First-principles data

With GGA-PBEsol, we obtain for tetragonal Na₂SrCoO₄ (space group #82) (remark: without LO-TO splitting) a highest phonon wavenumber at q = 0 (without LO–TO splitting) of 696 1/cm.

With GGA-PBEsol, we obtain for trigonal YScCu₂O₄ (space group #164) (remark: without LO-TO splitting) a highest phonon wavenumber at q = 0 (without LO–TO splitting) of 733 1/cm.

With GGA-PBEsol, we obtain for orthorhombic CaMgS₂ (space group #63) (remark: without LO-TO splitting) a highest phonon wavenumber at q = 0 (without LO–TO splitting) of 373 1/cm.

Calculations on orthorhombic Ca₂AlSi (space group #38) with DFT-LDA (remark: without LO-TO splitting) yield a highest phonon wavenumber at q = 0 (without LO–TO splitting) of 354 1/cm.

Calculations on hexagonal Au₃Cu₃Ga (space group #176) with PET-OMat-S (machine-learned potential) (remark: without LO-TO splitting) yield a highest phonon wavenumber at q = 0 (without LO–TO splitting) of 179 1/cm.

Calculations on hexagonal Hf₄GaSnN₂ (space group #187) with PET-OMAD-S (machine-learned potential) (remark: without LO-TO splitting) yield a highest phonon wavenumber at q = 0 (without LO–TO splitting) of 519 1/cm.

Calculations on hexagonal ZrCu₂Sn (space group #194) with MACE-MPA-0 (machine-learned potential) (remark: without LO-TO splitting) yield a highest phonon wavenumber at q = 0 (without LO–TO splitting) of 204 1/cm.

Calculations on cubic NaRhF₆ (space group #225) with SevenNet-l3i5 (machine-learned potential) (remark: without LO-TO splitting) yield a highest phonon wavenumber at q = 0 (without LO–TO splitting) of 620 1/cm.